Computed values

* lead mercury fluoride Pb₂HgF₆ (space group Immm), element: F, temperature: 800, vacancies: 0: PET-MAD, by classical dynamics base-10 logarithm of the tracer self-diffusion coefficient of fluorine (or an upper bound on it) in the perfect lattice at 800 K, from molecular dynamics with a universal machine-learning potential -4.76 cm²/s, log10 of the F-ion conductivity (or its upper bound) at 800 K in the defect-free crystal from MD with a universal machine-learning potential 0.46 S/cm, F diffusion activation energy Ea (defect-free crystal, universal MLIP MD) 0.26 eV
* lead tantalum oxide PbTa₂O₆ (space group C2/c): DD-r2SCANH with spin-orbit coupling calculated band gap 4.9 eV
* LaPoF(10-10) slab (space group P6₃/mmc): r2SCAN+rVV10 VBM depth below vacuum 4.4 eV
* AlInAsSb on AlGa₃Sb₄ (ε = +0%) with cation-first stacking: VASP (PBE) (remark: positive if it keeps its carrier in the second material) valence-band offset ΔEv 0.259 eV, conduction-band discontinuity ΔEC -0.325 eV
* plutonium iridium boride PuIr₄B₄ (space group P4₂/n): r²SCAN calculated density 15.16 g cm⁻³, ΔE vs. competing phases -27 meV per atom, cohesive energy (E_coh) 6.85 eV/atom, DOS at EF 0.28 per eV per atom
* cesium copper iodide Cs₂CuI₃ (space group Cmcm): HSE calculated min. direct gap 3.79 eV
* cesium gallium chloride CsGaCl₄ (space group Pnma): DD-r2SCANH with spin-orbit coupling smallest vertical gap relative to the band gap Eg, both from DD-r2SCANH 0.00 eV
* BaAgAs (space group P4/nmm), (001) surface: r2SCAN+rVV10 surface formation energy 0.4 J m-2
* LuInS3 (space group Cmc21): r²SCAN bulk elastic modulus 27 GPa
* 1:1:1 Br/CN/I-terminated Si(111) surface (ε = −2%): GGA-PBEsol (remark: counted from the hydrogen-terminated face) change in surface stress -0.717 N/m
* CsLaSeS (space group P3m1), (01-12) surface: r2SCAN+rVV10 surface formation energy 0.5 J m-2
* hexagonal TiB₂(10-11) slab: r²SCAN surface formation energy 3.2 J m-2
* barium gadolinium oxide BaGd₂O₄ (space group Pnma): r²SCAN calculated density 7.58 g cm⁻³, ΔE vs. competing phases -32 meV per atom, cohesive energy (E_coh) 6.54 eV/atom
* lithium radium barium hydride Li₂RaBaH₆ (space group Fm-3m): HSE calculated min. direct gap 3.33 eV
* sodium barium lanthanum oxide Na₃BaLaO₄ (space group P2₁/m): r²SCAN cell volume per atom 17 A^3/atom
* Hf₃Ru₂Au₄ intermetallic (space group I4/mmm), (001) face: r²SCAN work function Φ 4.0 eV
* CoSi₂ in the type-B orientation on silicon with a substrate doping of 3 × 10²⁰ cm⁻³: our DFT code (LDA) ΦBn 0.381 eV, W_sep 3.24 J m-2, depth of the Fermi level in the slab's own bands 0.00 eV, common logarithm of the p-contact specific contact resistance -9.08 Ω cm²
* B2 ScRh (space group Pm-3m): r²SCAN calculated density 7.42 g cm⁻³, ΔE vs. competing phases -132 meV per atom, cohesive energy (E_coh) 5.81 eV/atom, DOS at EF 0.27 per eV per atom
* Sc3Cu4Ge4 (space group Immm): r²SCAN formation enthalpy -0.6 eV/atom
* sodium magnesium vanadium oxide NaMgVO₄ (space group Pnma): r²SCAN cell volume per atom 12 A^3/atom
* K6PCl3 (space group R3): r2SCAN+rVV10 cell volume per atom 38 A^3/atom
* ZnO, doped with 10^18.6 cm⁻³ Li, grown at 800 °C with anion share 1 and 10^−1 bar of hydrogen, annealed at 750 °C: VASP (PBEsol with hybrid band edges) (remark: hydrogen from H2 or its compound with the anion, whichever gives it the lower chemical potential) acceptor level EA 0.400 eV
* fluorite PaO₂: GGA-PBE calculated density 10.77 g cm⁻³, ΔE vs. competing phases -94 meV per atom, cohesive energy (E_coh) 7.95 eV/atom, DOS at EF 0.94 per eV per atom; vs lab value: density = 10.45 g/cm³ (fluorite)
* BaYPb intermetallic (space group I4/mmm): GGA-PBE calculated density 6.22 g cm⁻³, ΔE vs. competing phases 36 meV per atom, cohesive energy (E_coh) 3.51 eV/atom, DOS at EF 0.36 per eV per atom